Ta substituting for Ti (site 2 of 2) in CuFeTi2O6 [R3] (1 in 8) was studied in r2SCAN, where its substitution energy E_sub equals 0.54 eV. Within PBE, the Se_P defect (site 3 of 3) in a sheet of SiP (site fraction 1/18) (remark: doubtful) is found to have a substitution energy E_sub of 0.92 eV. Within PBE, the Na_Hf defect in HfZrN₂ [#123] (site fraction 1/8) is found to have a substitution energy E_sub of 1.78 eV. Within PBEsol, Bi substituting for Ta in TaW2MoN4 [P-3m1] (1 in 4) is found to have a substitution energy E_sub of 6.68 eV.